We ran r²SCAN+rVV10 on RaPb2O2Te (P21/m) and found that its nearest neighbours (Pb–O) is 2.19 Å, its nearest neighbours (Ra–O) is 2.72 Å and its nearest neighbours (Pb–Te) is 3.10 Å.
We ran r²SCAN on tetragonal Zr3Fe2Ir (P4/mmm, tetragonal) and found that its log moment slope with log volume is 3.89 and its hydrostatic bulk modulus is 130 GPa.
When orthorhombic LiAcZr2N4 (Cmcm, orthorhombic) is calculated with HSE06, the calculated least direct gap is 1.14 eV, the calculated band gap with spin-orbit coupling is 0.87 eV and the calculated least direct gap with spin-orbit coupling is 1.14 eV.
We ran r²SCAN+rVV10 on monoclinic Bi5S7 (C2/m, monoclinic) and found that its permittivity at 633 nm (ε1) is 17 and its permittivity at 633 nm (ε2) is 4.8.